Crystal, Space group, System, Theory, Remark, Result, experiment
triclinic MgTiO3, P-1, -, PBEsol, -, theoretical energy band gap 3.5 eV, "MgTiO3 (geikielite, R-3): band gap 3.7 eV"
tetragonal ScZrRuCo, P4mm, "(110) slab, 9.0 Å thin film", HSE06, doubtful, maximum local spin moment 1.643 μB, -
triclinic Hf8C3N3, P-1, "neutral missing C atom (site 1 of 2), 28-atom supercell, referenced to the pure elements", PET-MAD-S 1.6 (machine-learned potential), -, defect formation energy 2.3 eV, -
rhombohedral In4Ga2AlP7, R3m, -, PBEsol+D3(BJ), -, theoretical largest spacing between adjacent energy levels near the Fermi level 0.723 eV; theoretical gap between the highest occupied and lowest unoccupied levels 0.723 eV, -